Compound  Space group  Method  Shear modulus [GPa]  Young's modulus [GPa]
Sr5Cu2O8  I4/mmm  DFT (r2SCAN)  48  125
Sr$_2$CuSi  R3m  DFT (r2SCAN)  12  32